Computed values

Formula & Symmetry & Method & Remark & Enthalpy of mixing ΔH$_{mix}$ from the Cm end members InGa$_{5}$Te$_{3}$Se$_{3}$ and InAl$_{5}$Te$_{3}$Se$_{3}$ [meV/atom] \\
\hline
Ga$_{3}$Al$_{2}$InTe$_{3}$Se$_{3}$ & Cm & HSE06+D3(BJ) & doubtful: it includes the strain energy of another functional's geometry & -17.50 \\
InAl4GaTe3Se3 & Cm & optB88-vdW & doubtful: it includes the strain energy of another functional's geometry & -3.665 \\